Computed values

With LDA, we obtain for the (010) facet of Ca1 Mg2 S3 [Immm, no. 71] (10.8 Å thick film) a CBM depth below vacuum of 2.5 eV.

With r²SCAN, we obtain for the (010) surface of ZnBi2F8 [C2/m] (11.0 Å film) a CBM depth below vacuum of 2.9 eV.

Calculations on the (010) facet of N2 O1 Zr2 [C2/m, no. 12] (8.5 Å thick film) with HSE yield a CBM depth below vacuum of 2.7 eV.

With HSE, we obtain for the (11-20) facet of As1 Ga2 In2 Sb3 [P3m1, no. 156] (11.0 Å thick film) a CBM depth below vacuum of 3.9 eV.

With HSE, we obtain for the (010) facet of Al4 As1 P1 Sb2 [Cm, no. 8] (10.4 Å thick film) a CBM depth below vacuum of 4.3 eV.

With PBEsol+D3, we obtain for the (11-20) facet of Cd2 K1 Na1 Sb2 [P-3m1, no. 164] (4.8 Å thick film) a CBM depth below vacuum of 3.0 eV.

Calculations on the (110) facet of Li2 Na1 Sb1 [Fm-3m, no. 225] (12.0 Å thick film) with MS0 yield a CBM depth below vacuum of 2.7 eV.

With HSE, we obtain for the (001) facet of Cl2 I4 Rb2 Zr1 [C2/m, no. 12] (6.4 Å thick film) a CBM depth below vacuum of 3.5 eV.